DFT results

crystal	symmetry	method	volume [Å³ per atom]
GeTiO4	Cmmm	DFT (PBEsol)	10